With PET-OMAD-S (machine-learned potential), we obtain for the (10-10) facet of barium molybdenum selenide BaMo3Se3 [P63/m] (slab thickness = 7.7 Å) a specific surface energy of 0.3 J m-2. With DFT (r2SCAN), we obtain for NiAs-type AlP a cell length a of 3.594 Å, a lattice parameter c of 5.698 Å, a ρ_calc of 3.021 g/cc, a mean nearest-neighbour distance of 2.517 Å and a shortest interatomic distance of 2.517 Å. When AlP (cubic, F-43m) is measured, the density is 2.4 g/cm³ (300 K).